Simulation summary

Crystal & Case & Theory & Remark & Result \\
\hline
InGaZnO$_4$ (amorphous, low density, 5.24 g/cm³) & O atom (neighbours Zn at 1.90 Å (which has 3 O), Ga at 1.96 Å (5 O), In at 2.23 Å (5 O), In at 2.49 Å (5 O); 3.26 Å from the defect) at an O vacancy (charge +2; the missing O was bonded to 1 Ga and 2 Zn; nearest metals Zn at 2.1 Å, Zn at 3.1 Å, Zn at 3.3 Å, Zn at 3.4 Å and In at 3.4 Å), broadened by 1 eV, energy scale aligned to the experimental peak of ZnO & LAK with a full core hole on r²SCAN geometries & not checked against measurements; a learned potential made the glass; includes a lasting rearrangement of the glass & maximum cross-section σ$_{max}$ of the 1st of 2 O K-edge absorption peaks 0.98 Mb; X-ray absorption cross-section σ at the 2nd of 2 O K-edge peaks 0.62 Mb \\
amorphous 2:1:2 indium-gallium-zinc oxide & O atom (neighbours Zn at 1.95 Å (which has 4 O), Zn at 1.96 Å (4 O), In at 2.16 Å (6 O), In at 2.51 Å (5 O)), quenched sample no. 3, free of defects, convolved with a 1 eV broadening function, energies calibrated on the observed peak of ZnO & r²SCAN with a full core hole & not checked against measurements; a learned potential made the glass & maximum cross-section σ$_{max}$ of the 1st of 4 O K-edge absorption peaks 0.92 Mb; X-ray absorption cross-section σ at the 2nd of 4 O K-edge peaks 0.76 Mb; oxygen K-edge X-ray absorption cross section at peak 3 of 4 0.61 Mb; O K-edge XAS intensity at the top of peak 4 of 4 (as a cross section) 0.44 Mb \\